PBE0-D3(BJ)/SMD//B3LYP-D4 run on aqueous cleavage of the Si-O bond of C6H18O3Si3 (SMILES C[Si]1(C)O[Si](C)(C)[O:2][Si:1](C)(C)O1, between its mapped atoms) by OH⁻, 3 further explicit waters, etchant at 1 mol/L, associative path (remark: this method missed its lab check; the change with temperature is unreliable) finished: common logarithm of the transition-state theory (TST) rate per bond per second in 1 molar etchant at 80 °C = 0.3
B3LYP-D4/C-PCM run on Si-Ge bond breaking by HF2⁻(aq) in SiGe modeled as a Si(OH)3-GeH3 cluster, 3 further explicit waters, etchant at 1 mol/L, associative path (remark: this method missed its lab check; ωB97M-V's barriers for Ge and SiGe are far above those from measured etch rates) finished: free energy difference at 25 °C between the two points that fix the ωB97M-V barrier (upper minus lower) = 53.1 kJ/mol
optB88-vdW//PBE0-D3(BJ) run on gas-phase reaction Al(N(CH3)2)2(Me-amd) → Al(N(CH3)2)2 + Me-amd, Me-amd: N,N'-dimethylacetamidinate (remark: not checked against measurements) finished: reaction enthalpy at 298 K = 456.6 kJ/mol
PBE0-D3(BJ)//ωB97X-D3(BJ) run on gas-phase dissociative electron attachment e⁻ + Mo(NMe2)4 → Mo(NMe2)3⁻ + NMe2 (remark: not checked against measurements) finished: thermochemical threshold Eth(0 K) = 2.64 eV
r²SCAN+rVV10 run on (001)-oriented polar orthorhombic Hf0.5Zr0.5O2 (space group Pca2_1) between short-circuited (110)-oriented molybdenum electrodes, 8 cation planes thick, ordered alloy, bcc Mo strained to fit the film, abrupt single-domain model, polarization counted from cubic fluorite, with 1/2 O removed and 1/2 N added for each outermost cation at its top interface, polarized away from the top interface, planes counted from the interface that the polarization points away from (remark: not checked against measurements) finished: out-of-plane polar cation–anion displacement in cation layer 2 = 0.28 Å, out-of-plane polar cation–anion displacement in cation layer 3 = 0.29 Å, out-of-plane polar cation–anion displacement in cation layer 4 = 0.29 Å, out-of-plane polar cation–anion displacement in cation layer 5 = 0.29 Å, out-of-plane polar cation–anion displacement in cation layer 6 = 0.30 Å, out-of-plane polar cation–anion displacement in cation layer 7 = 0.29 Å
r²SCAN+rVV10 run on amorphous SiO2 film surface with an areal OH density of 4.1/nm², (cyclopentadienyl)tris(dimethylamido)hafnium adsorbed on a full inhibitor layer of 2,2,6,6-tetramethyl-3,5-heptanedione (enol) (bound by Hthd + OH* → C11H19O2* + H2O; 1.4 per nm²), 1.45 nm² cell (remark: one patch of a glass that a learned potential made; the reference layer relaxed to a lower form; the slab has a lower form) finished: shortest H(molecule)–H(inhibitor) distance = 2.17 Å, z(Hf, precursor) − z(top heavy atom, undisturbed layer) = 0.0 Å, net Bader charge on the adsorbed molecule = 0.02 e
PBE0-D3(BJ)//ωB97X-D3(BJ) run on gas-phase dissociative ionization e⁻ + Mg(tBu)Cl → MgCl + tBu⁺ + 2 e⁻ (remark: not checked against measurements) finished: thermochemical threshold Eth(0 K) = 8.58 eV
RPBE//rev-vdW-DF2 run on splitting of CCHC(CC)CHCHCC* into co-products CCHCCHCHCC* and C2* on the (0001) face of ruthenium finished: activation energy from the adsorbed reactant = 1.04 eV
rev-vdW-DF2 run on hydroxylated (-111) surface of monoclinic HfO2 with 2.3 terminal OH/nm² and 2.3 bridging OH/nm², band of the rock of CH3 bonded to C (mixed with the twist of CH2 bonded to C and Zn; the higher in wavenumber of 2 such; one mode per cell) at the reacting site after the step O-H* + ZnEt2 → O-ZnEt* + C2H6, 1.3 nm² cell (remark: not checked against measurements; the product may have lower forms) finished: infrared intensity per cell for polarization perpendicular to the surface = 0.3 km/mol
ωB97M-V/SMD//B3LYP-D4 with 12 explicit outer waters run on [Fe(NH3)(OH)(H2O)4]²⁺ complex in water, octahedral, sextet finished: combined IAO charge of all outer-sphere H2O molecules = 0.54 e
r²SCAN with semicore states run on amorphous In-Zn-O with In:Zn = 1:1, In atom (bonded to 6 O at 2.14 to 2.44 Å), defect-free, quenched sample 2 (remark: such values missed their lab check, which had only other elements; a learned potential made the glass; the sign means little, as η is near 1) finished: ¹¹⁵In C_Q = -200 MHz
PBEsol ΔSCF on r²SCAN+rVV10 geometries run on uncovered (111) face of rhodium, F atom (bonded to C; F-C 1.38 Å; one of 2 alike) of intact adsorbed hexafluorobutadiene, coverage 1.01 per nm² (remark: its lab check passed, but had no case like this) finished: F 1s core-level binding energy relative to EF (calibrated against one experimental peak) = 684.73 eV
RPBE//r²SCAN+rVV10 run on β-Si3N4 (0001) surface with NH2 and NH densities of 6.0 and 6.0 nm⁻², respectively, reaction N-H* + Sn(NMe2)4 → N-Sn(NMe2)3* + HNMe2 (first ligand exchange), 1.50 nm² cell (remark: r2SCAN+rVV10 missed its lab check on barriers; a higher saddle may lie on the way) finished: forward reaction barrier from the adsorbed state = 1.66 eV, apparent barrier referenced to separated reactants = 2.13 eV, backward barrier from the adsorbed products = 0.25 eV
DFT-r2SCAN run on Cu in Fm-3m, pair of substitutional F and S atoms on the Cu sublattice, 108-site supercell, 3.02 Å apart, on lattice sites 3.57 Å apart, sharing 4 host neighbours finished: V_rel(pair) − ΣV_rel(isolated defects) = 0.6 Å³, largest shift in position of any host atom = 0.10 Å, F Bader charge = -0.76 e, nearest F–Cu separation = 2.21 Å, displacement of F from the ideal lattice site = 0.63 Å, S Bader charge = -0.77 e
PBE0-D4//rev-vdW-DF2 run on solid Zn2(S2CNEt2)4, molecular crystal, space group P21/c, 2 formula units per primitive cell (remark: the same calculation in rev-vdW-DF2 missed its lab check on differences between like compounds; melting and decomposition are ignored; this method overstates metal-organics' vapor pressures, on average over tenfold) finished: log₁₀[p_vap(25 °C)/Pa] = -6.7, log₁₀[p_vap(175 °C)/Pa] = 1.7, log₁₀[p_vap(225 °C)/Pa] = 3.3, log₁₀[p_vap(275 °C)/Pa] = 4.6, equilibrium sublimation temperature at p = 1 Torr = 461 K
RPBE on rescaled r²SCAN geometries run on Ti in P63/mmc, bound vacancy–boron pair, B next to 12 Ti, including the vacancy's formation, B taken from α-rhombohedral B (remark: not checked against measurements) finished: solution energy without ZPE correction = 0.92 eV
rev-vdW-DF2 run on Rh(Me-amd)(CO)2 adsorbed on Al/Rh-terminated RhAl(110), Me-amd: N,N'-dimethylacetamidinate (remark: this method missed its lab check on binding energies) finished: harmonic ΔG_ads at 200 °C, 10 Pa = -1.43 eV, harmonic ΔG_ads at 300 °C, 10 Pa = -1.10 eV, harmonic ΔG_ads at 400 °C, 10 Pa = -0.78 eV
transition-state theory with Eckart tunneling on PBE0-D3(BJ)//ωB97X-D3(BJ) run on gas-phase abstraction Ru(EtCp)2 + CH3 → Ru(cyclo[C(CH2CH2)CHCHCHCH])(EtCp) + CH4 (remark: not checked against measurements) finished: log₁₀[k∞(100 °C)/(cm³ molec⁻¹ s⁻¹)] = -17.9, log₁₀[k∞(200 °C)/(cm³ molec⁻¹ s⁻¹)] = -17.1, log₁₀[k∞(300 °C)/(cm³ molec⁻¹ s⁻¹)] = -16.4, log₁₀[k∞(400 °C)/(cm³ molec⁻¹ s⁻¹)] = -15.9
r²SCAN ΔSCF on r²SCAN+rVV10 geometries run on bare α-Al2O3 (0001) substrate, F atom (bonded to Al of the surface) of reacted CF2 (split into CF (on Al and O) and F (on Al)), coverage 0.73 per nm² (remark: its lab check passed, but had no case like this; other products may be lower) finished: binding energy Eb of the fluorine 1s level with respect to the vacuum level of the surface without adsorbates (calibrated to one measured line) = 689.67 eV
r²SCAN+rVV10 run on manganese cluster (n = 3) on a bare GaN(10-10) substrate, lowest form found, unreacted with the surface (remark: this method missed its lab check) finished: energy released per atom when isolated adatoms aggregate into the cluster (positive if exothermic) = 0.09 eV, energy to remove one atom from the cluster as an isolated adatom = 0.12 eV, Eb = (E_slab + n E_atom − E_cluster/slab)/n = 2.60 eV
DFT-PBEsol run on 180° domain wall on the (31-40) plane in wurtzite ZnO, an IDB* with a kink every 3½ cells, whose step moves those kinks, at +2% biaxial strain across the polar axis (remark: not checked against measurements) finished: domain wall energy = 154.6 mJ/m², Peierls barrier of the domain wall per unit area = 47.3 mJ/m², polarization change from one side of the DW to the other = 153.9 μC cm⁻²
DD-RSH-CAM run on MgO, Na atom occupying a Mg lattice site (remark: a lower state may be missing; the carriers may be the host's own; a charge may not be stable; a further charge may be stable; this method missed its lab check) finished: most positive thermodynamically stable charge state = 1 e
binary-encounter-Bethe (BEB) theory on Hartree-Fock orbitals with an ωB97M-V threshold run on gaseous NHtBu, name: tert-butylaminyl radical (remark: not checked against measurements; its ionization threshold is unsure) finished: Maxwellian-averaged ionization rate coefficient at an electron temperature of 2 eV = 1.5e-16 m³/s, Maxwellian-averaged ionization rate coefficient at an electron temperature of 3 eV = 1.5e-15 m³/s, Maxwellian-averaged ionization rate coefficient at an electron temperature of 5 eV = 1.2e-14 m³/s, Maxwellian-averaged ionization rate coefficient at an electron temperature of 10 eV = 7.4e-14 m³/s
ωB97M-V//PBE0-D3(BJ) run on gas-phase reaction SiI3CH2CHCH2 → CH2CHCH2I + SiI2 (remark: not checked against measurements) finished: reaction enthalpy at 298 K = 261.2 kJ/mol
B2GP-PLYP-D3(BJ)//ωB97X-D3(BJ) run on gaseous NbMe2, name: dimethylniobium (remark: not checked against measurements; spin-contaminated) finished: vertical electron affinity (VEA) = 0.36 eV
LAK on r²SCAN geometries run on InGaZnO4 (amorphous, low density, 4.75 g/cm³), 24 Zn atoms, defect-free, quenched sample 2 (remark: such values missed their lab check; a learned potential made the glass) finished: site-averaged absolute value of C_Q for ⁶⁷Zn (all Zn sites) = 29.4 MHz, magnitude of the ⁶⁷Zn quadrupole coupling constant C_Q averaged over the 4 atoms with 3 O nearest neighbors = 53.2 MHz, magnitude of the ⁶⁷Zn quadrupole coupling constant C_Q averaged over the 18 atoms with 4 O nearest neighbors = 24.8 MHz
r²SCAN+rVV10 run on imidazole adsorbed on amorphous Si2N2O with 1.7 NH2, 3.4 OH and 3.4 NH per nm², coverage 0.85 per nm², intact (remark: one small patch, and a learned potential made the glass; the surface is metastable, as it has a lower form) finished: adsorbate charge state from Bader charge analysis (net charge, electron gain negative) = 0.03 e, vacuum energy level shift on adsorption = -0.28 eV
B2GP-PLYP-D3(BJ)//ωB97X-D3(BJ) run on dissociative attachment process e + AsOI2 → O⁻ + AsI2 in the gas phase (remark: not checked against measurements) finished: thermochemical threshold Eth(0 K) = 1.98 eV
r²SCAN-D4//ωB97X-D3(BJ) run on the gas-phase dissociation MoCp(OMe)2 → Mo(OMe)2 + Cp (remark: not checked against measurements; a ground state's spin is unsure) finished: dissociation energy at 0 K = 3.81 eV
DFT-r2SCAN run on amorphous 5:1:6 indium-gallium-zinc oxide, Zn atom (neighbours O at 1.93, 1.94 and 2.05 Å; H at 1.66 Å; nearest metal Zn at 2.92 Å; 1.66 Å from the defect) at interstitial H (charge -1; as H on metal; nearest metals Zn at 1.7 Å, In at 2.0 Å, In at 2.6 Å, Zn at 3.0 Å and Ga at 3.1 Å) (remark: not checked against measurements; a learned potential made the glass; usually not the lowest form at this charge; without the cell's charged background, about 0.2 eV higher per unit of positive charge; with the core hole its sign may differ) finished: initial-state Zn 1s core-level binding energy shift relative to the Zn average in the defect-free film = 0.49 eV, change in the atom's initial-state Zn 1s binding energy on introducing the defect = 0.32 eV
DFT-r2SCAN run on AlN, Ag atom occupying an Al lattice site, in its lowest form at each charge (remark: not checked against measurements) finished: acceptor level (-/0) above Ev = 1.35 eV, pressure dependence of the (0/-1) level above EV, d(ET − EV)/dP = 6 meV/GPa, rate of change with pressure of EC − ET for the (0/-1) level = 37 meV/GPa
rev-vdW-DF2//r²SCAN+rVV10 run on wurtzite CoO(0001) with 5.7 bridging OH per nm² (a model of native cobalt oxide), reaction O-H* + Ru(EtCp)2 → O-Ru(EtCp)* + EtCpH (Ru(EtCp)2 = bis(ethylcyclopentadienyl)ruthenium) at a full inhibitor layer of acetylacetone (enol) (bound by Hacac + OH* → C5H7O2* + H2O; 2.8 per nm²), less one molecule per cell,, 1.40 nm² cell (remark: not checked against measurements; other bonds change too; this method nearly closes the oxide's gap) finished: energy of the adsorbed products relative to the separated reactants = 1.24 eV